Measurements on VN (Fm-3m) find a density of 6.04 g/cm³ (cubic) and a cohesive energy of 6.24 eV per atom (NaCl type). According to DFT (r2SCAN), rock-salt VN (space group Fm-3m) has a mass per unit volume of 6.05 g/cm3, an E_coh of 5.95 eV/atom and an electronic density of states at the Fermi level N(E_F) of 0.80 per eV per atom. At the DFT (r2SCAN) level, Ca1 Ir1 O5 Si1 (space group C2/c) shows a mass per unit volume of 6.11 g/cm3 and an E_coh of 5.85 eV/atom.